ordered InSe0.5S0.5 in P3m1, nanosheet, 1L
functional: vdW-DF-C09
directionally averaged hole effective mass (harmonic mean): 3.625 m_0

ordered Ta0.25Nb0.75Se2 in P2/m, substitutional Sb impurity at the Nb site (site 1 of 2), substituted fraction x = 1/6
functional: GGA-PBE
remark: doubtful: it includes the strain energy of another functional's geometry
substitution energy: 1.86 eV

TiW in Pm-3m
functional: r2SCAN meta-GGA
electronic density of states near the Fermi level (within about 0.4 eV): 1.437 states/eV per atom

Ge2S4Sc2Se in P3m1
functional: DFT-LDA
mean atomic volume: 19.8 Å³/atom

monoclinic zirconium(IV) oxide in P2_1/c, substitutional Ta impurity at the Zr site, 25% Ta substitution
functional: GGA-PBE
remark: doubtful
total magnetization of the cell: 0.103 Bohr magnetons
largest on-site spin moment: 0.025 Bohr magnetons

(11-20)-oriented CuInSTe surface in R3m, 8.4 Å thick film
functional: GGA-PBEsol
E_vac − E_CBM: 4.69 eV

(110)-oriented C5Mo6 surface in C2/m, 8.9 Å thick film
functional: GGA-PBE
electronic density of states near the Fermi level (within about 0.2 eV): 0.479 states/eV per atom

(001)-oriented δ-hafnium(III) nitride surface, 11.3 Å thick film
functional: r2SCAN meta-GGA
electronic density of states near the Fermi level (within about 0.2 eV): 0.306 states/eV per atom